crystal & space group & system & theory & remark & largest atomic spin magnetic moment [Bohr magnetons] \\
\hline
MgMnF4 & P21/c & - & HLE16 & - & 4.737 \\
InMnBr3 & Pnma & - & LDA & - & 4.767 \\
Li6CoO4 & P42/nmc & - & v2-sregTM & - & 2.519 \\
CsFeI4 & P21/c & - & r2SCAN & not the ground state & 3.775 \\
BaCoO3 & Cmcm & (100) surface, 5.7 Å film & HSEsol & - & 2.153 \\
VS2 & Cmce & sheet, 4 layers & mBEEF & - & 1.124 \\
MgMnCu2S4 & I-42m & (100) facet, 8.0 Å film & HSE06 & - & 4.313 \\
CdCr2SnO6 & R3 & - & PBEsol & - & 2.810 \\
HoCuS2 & Pnma & - & TASK & not the ground state & 3.797 \\
double perovskite La2ZnIrO6 & - & (010) facet, 11.5 Å film & HSE12s & - & 0.599 \\
MgSnFeF6 & C2 & (100) facet, 7.9 Å film & HSE06 & - & 3.556 \\
TiV2MoO10 & P4 & neutral vanadium vacancy, 28-atom cell & r²SCAN+rVV10 & doubtful: differences from other cells or methods may come from unequal k-meshes, smearings or other settings & 0.410 \\
KEuPdO3 & C2/m & (100) facet, 6.3 Å film & r2SCAN & - & 6.056 \\
RbHS & R3m & neutral Rb vacancy, 36-atom cell & HSE06 & - & 0.032 \\
ZrCo3Ni3Si6 & Cmm2 & - & LDA & doubtful: the smearing may have much effect on the result & 0.000 \\
RbAlS2 & C2 & neutral Rb vacancy, 32-atom cell & MS-B86bl & - & 0.075 \\